Computed values

* V2PdN (P63/mmc): r2SCAN volume 11.5 Å³/atom
* ilmenite magnesium metastannate: r2SCAN lowest optical phonon at the zone centre (negative if imaginary) 159.7 cm⁻¹
* monoclinic In4Al2NSbAs4 (Pm, #6), +1% axial strain in the [100] direction: LDA energy relative to the unstrained cell 0.618 meV/atom, uniaxial stress, positive in tension 0.838 GPa
* KRbLaBiSe4 (P2/m): PBEsol (remark: doubtful) electron effective mass 0.29 m_e
* trigonal Cd3Mg3S2Se4 (P3m1, #156): PBEsol elastic Debye temperature 216.2 K
* Ir2PdGa3 (P4/mmm), +1.5% shear strain between [100] and [001]: optB88-vdW density of states within about 0.2 eV of the Fermi level 0.273 states/eV per atom, energy relative to the unstrained cell 0.273 meV/atom, shear stress 0.439 GPa
* AgSb2Sn (P4mm): PBEsol volume 23.7 Å³/atom
* tetragonal Cs2CaCdSb2 (P-4m2, #115): r2SCAN volume 39.8 Å³/atom
* rhombohedral InAlSb2 (R3m, #160): PBEsol volume 31.8 Å³/atom
* tetragonal Ti2Mo2Ru (I4/mmm, #139): rSCAN density of states within about 0.2 eV of the Fermi level 0.472 states/eV per atom
* tetragonal Ni2CuAl4 (I4/mmm, #139), lattice fixed to that of Ni2CuZn4: r2SCAN mean distance to the nearest neighbour 2.463 Å, mean distance from the Al site to its 12 nearest neighbours 2.653 Å
* monoclinic In5AsSb4 (Cm, #8): r2SCAN lattice constant a 15.16 Å, lattice constant b 4.579 Å, lattice constant c 11.20 Å, density 5.581 g/cm³, mean distance to the nearest neighbour 2.765 Å, β of the conventional cell 119.6 °
* triclinic Cu2C4N2H4IBr (P1, #1): BEEF-vdW formation energy -0.12 eV/atom
* cubic Zn2Si (Fm-3m, #225): PBEsol elastic constant C44 31.18 GPa, Poisson's ratio (Hill average) 0.368, longitudinal speed of sound in a polycrystal 4.675 km/s, transverse speed of sound in a polycrystal 2.138 km/s, elastic Debye temperature 282.6 K
* orthorhombic Zn3STe2 (Cmc21, #36): vdW-DF-C09 volume 25.5 Å³/atom
* 1T-tin diselenide (P-3m1, #164): SG4 calculated band gap 0.67 eV [experiment: band gap 1.02 eV]
* tetragonal Fe5Al4Si (P4/mmm, #123), under biaxial strain of -3% in the (110) plane: HSE06 (remark: doubtful: the cell isn't fully relaxed) calculated band gap 0.00 eV
* tetragonal KNaMg2P2 (P4mm, #99): CAM-B3LYP calculated band gap 4.97 eV
* monoclinic K2Tl3InI6 (C2, #5): HSE06 calculated band gap 3.13 eV
* SnSiO4 (Cmmm), +2% uniaxial strain along [001]: PET-OMat-S (machine-learned potential) energy relative to the unstrained cell 4.038 meV/atom, uniaxial stress, positive in tension 6.343 GPa
* In2Al3As3Bi2 (R3m): r2SCAN density 5.550 g/cm³, mean distance to the nearest neighbour 2.599 Å, lattice constant a 4.289 Å, lattice constant c 53.70 Å, mean distance from the Bi site to its 4 nearest neighbours 2.781 Å
* Co3Ag2Al (C2/m): PBEsol volume 13.2 Å³/atom
* cubic KVBr6 (F-43m, #216): PET-MAD-S 1.6 (machine-learned potential) volume 32.5 Å³/atom
* tetragonal CaNbNO2 (P4mm, #99): MS1 volume 13.9 Å³/atom
* orthorhombic Ag2GeTe3 (Imm2, #44): PBEsol formation energy -0.02 eV/atom
* tetragonal ZrNb2N (P4/nmm, #129): MS-B86bl volume 15.3 Å³/atom
* Pb5Si3 (P-43m): SOGGA volume 31.8 Å³/atom
* rhombohedral ZnHg3Te4 (R3m, #160), lattice fixed to that of ZnCd3Te4: HSE06 calculated smallest direct gap 0.276 eV
* KNa2LaI6 (R3), +1.5% biaxial strain in the (0001) plane: HSE06 calculated smallest direct gap 4.588 eV
* monoclinic Na2ThBrCl5 (Cm, #8): r²SCAN+D3(BJ) (remark: doubtful) hole mass (harmonic mean over directions) 2.689 m_e
* rhombohedral Hg4STe3 (R3m, #160): LDA formation energy -0.15 eV/atom
* monoclinic Ta3WCN3 (Pm, #6): PBEsol lowest optical phonon at the zone centre (negative if imaginary) 157.5 cm⁻¹